Calculated properties

crystal  symmetry  case  method  E_vac − E_CBM [eV]
matlockite-type BaFI  P4/nmm, tetragonal  (100) surface, 6.9-Å-thick slab  PBE+D3(BJ)  1.6
RbSO2F  P21/m  (001) surface, 20.4 Å film  r²SCAN+rVV10  2.1
orthorhombic ZnAs  -  (001) surface, 7.6-Å-thick slab  r2SCAN  3.8
tetragonal AlGaN2  P-4m2, tetragonal  (100) surface, 4.7-Å-thick slab  PBE0  3.1